Computed values

Formula & Symmetry & Case & Theory & Remark & Result & measured \\
\hline
BaHfSi3O9 & P-6c2 & free holes & HSE06 + spin-orbit coupling & - & thermopower S with 1e+18 carriers/cm³ at 600 K 764 uV/K; thermopower S with 1e+19 carriers/cm³ at 600 K 565 uV/K; thermopower S with 1e+20 carriers/cm³ at 600 K 367 uV/K; thermopower S with 1e+21 carriers/cm³ at 600 K 172 uV/K & - \\
BaSrZnP2 & Cmc2_1 & - & r2SCAN+rVV10 & - & spontaneous polarization 10.0 μC/cm2; upper-bound estimate of the polarization reversal barrier E$_b$ 40.8 meV per atom; polar well depth ΔE per atom (upper bound) 40.8 meV per atom; ideal polarisation reversal field (upper limit) 32.4 MV/cm; nonpolar reference energy per atom above the polar state 40.8 meV per atom & - \\
silver difluoride & Pbcn & - & r2SCAN+rVV10 & - & one-dimensional rms displacement of Ag atoms at 298 K 0.104 Å; one-dimensional rms displacement of F atoms at 298 K 0.130 Å & - \\
TlTmSe$_2$ & R$\bar{3}$m & - & r2SCAN + spin-orbit coupling & - & σ/τ at zero doping and T = 900 K 0.0044 ×10¹⁸ per Ω m s & - \\
ZnNiMnF$_6$ & P$\bar{3}$1c & - & r2SCAN+U & - & lattice vibrational free energy at 50 K 49 meV per atom; lattice vibrational free energy at 100 K 47 meV per atom; lattice vibrational free energy at 200 K 36 meV per atom; lattice vibrational free energy at 298 K 15 meV per atom; lattice vibrational free energy at 600 K -87 meV per atom; lattice vibrational free energy at 1000 K -280 meV per atom & - \\
RbBe$_2$P$_3$O$_{10}$ & C2/c & - & r2SCAN & - & wavenumber of the highest-lying longitudinal polar phonon 1307 cm^-1 & - \\
CuNbO3F & P-1 & at 300 K & r2SCAN & - & median free path ℓ of the phonons that carry heat 31 nm; median heat-carrier speed 3.0 km s⁻¹; median lifetime of heat-carrying phonons 9.1 ps & - \\
Pr$_2$TiO$_5$ & Pnma & - & r2SCAN & without LO-TO splitting & highest-frequency Γ mode without LO–TO splitting 842 cm^-1 & - \\
Be2SnSiAs4 & I-4 & at 600 K & r2SCAN & - & lattice thermal conductivity along the a axis 16 W/mK; lattice thermal conductivity along [010] 16 W/mK; LTC along the c-axis 13 W/mK & - \\
Ba3GdInS6 & R-3c & - & r2SCAN+rVV10 and HSE06 & - & high-frequency dielectric constant ε$_∞$ 5.27; vibrational part of the static dielectric constant 9.32; optical index n 2.30; birefringence 0.116; normal-incidence reflectivity from ε$_∞$ 0.155; high-frequency polarizability α$_∞$ 41.1 Å³ per formula unit & - \\
CdGaPS & R3m & - & r2SCAN & - & powder SHG coefficient 27.0 pm/V; largest second-harmonic generation d coefficient for all-parallel polarisations 41.8 pm/V; Miller δ 0.099 pm/V & - \\
γ-tin(II) fluoride & - & - & r2SCAN & - & electron Fröhlich coupling constant 4.17; binding energy of the electron polaron 166 meV; polaron mass for electrons 2.1 m0; valence-band Fröhlich constant 5.76; average LO phonon energy 37 meV & - \\
HoBi$_2$O$_4$Cl & P4/mmm & free carriers (electrons) & HSE06 & - & thermopower S with 1e+18 carriers/cm³ at 900 K -480 uV/K; thermopower S with 1e+19 carriers/cm³ at 900 K -285 uV/K; thermopower S with 1e+20 carriers/cm³ at 900 K -116 uV/K & - \\
SrZr(BO$_3$)$_2$ & R$\bar{3}$ & free carriers (electrons) & HSE06 + spin-orbit coupling & - & thermopower S with 1e+18 carriers/cm³ at 300 K -690 uV/K; thermopower S with 1e+19 carriers/cm³ at 300 K -492 uV/K; thermopower S with 1e+20 carriers/cm³ at 300 K -297 uV/K; thermopower S with 1e+21 carriers/cm³ at 300 K -125 uV/K & - \\
HgCdTe2 & Cm & holes & r2SCAN + spin-orbit coupling & The undoped crystal's own electrons and holes change the coefficient by 10 μV/K or more up to 10¹⁸ per cm³ at 300 K, up to 10¹⁹ at 600 K and up to 10²⁰ at 900 K, and the second set's often at heavier doping and lower temperature too. Those values, of which some even have their sign reversed, hang on the gap, and on giving electrons and holes the same relaxation time. r2SCAN usually makes a gap too narrow. HSE06 gives these bands a gap of 0.45 eV & thermopower S with 1e+18 carriers/cm³ at 600 K -85 uV/K; thermopower S with 1e+19 carriers/cm³ at 600 K 228 uV/K; thermopower S with 1e+20 carriers/cm³ at 600 K 172 uV/K; thermopower S with 1e+21 carriers/cm³ at 600 K 53 uV/K & - \\
Li$_{10}$B$_{14}$O$_{25}$Cl$_2$ & F23 & - & r2SCAN & - & volume per atom 8.7 Å3/atom & - \\
Ag$_2$HgSnS$_4$ & I$\bar{4}$2m & - & r2SCAN+rVV10 & - & distance to the convex hull 21 meV per atom; cohesive energy 3.15 eV/atom; density 5.66 g/cm³; spin-orbit-corrected formation energy per atom -0.289 eV/atom & Ag2HgSnS4 (orthorhombic): density 5.774 g/cm³ (calculated from lattice parameters, X-ray) \\
Pt$_5$AgSi & P4/mmm & - & r2SCAN & - & λ$_{ep}$ 0.43; relative contribution of the three lowest phonon branches to λ 29 %; SC transition temperature (Tc) 0.34 K; anisotropic superconducting transition temperature 0.42 K; McMillan superconducting critical temperature 0.38 K; T$_c$^AD 0.39 K & - \\
Mg$_2$GeS$_4$ & I$\bar{4}$2m & - & r2SCAN & - & constant-volume specific heat (Cv, 298 K) 0.613 J g⁻¹ K⁻¹ & - \\
Tl$_2$PdCl$_4$ & P4/mmm & - & r2SCAN and r2SCAN+rVV10 & - & wavenumber of the highest-lying longitudinal polar phonon 326 cm^-1 & - \\
ZnGaAlF$_6$ & P312 & - & r2SCAN & - & wavenumber of the highest-lying longitudinal polar phonon 645 cm^-1 & - \\
Gd$_2$SnI$_2$ & P$\bar{3}$m1 & - & r2SCAN+rVV10 & - & Gd phonon band center 95 cm^-1; Sn phonon band center 121 cm^-1; I phonon band center 77 cm^-1 & - \\
RbBe$_2$F$_5$ & C2 & - & r2SCAN & - & spontaneous polarization 0.7 μC/cm2; upper-bound estimate of the polarization reversal barrier E$_b$ 35.9 meV per atom; polar well depth ΔE per atom (upper bound) 35.9 meV per atom; nonpolar reference energy per atom above the polar state 35.9 meV per atom & - \\
Sr$_6$TeSe$_3$S$_2$ & C2/m & valence-band holes & HSE06 + spin-orbit coupling & - & thermopower S with 1e+18 carriers/cm³ at 600 K 543 uV/K; thermopower S with 1e+19 carriers/cm³ at 600 K 347 uV/K; thermopower S with 1e+20 carriers/cm³ at 600 K 168 uV/K; thermopower S with 1e+21 carriers/cm³ at 600 K 49 uV/K & - \\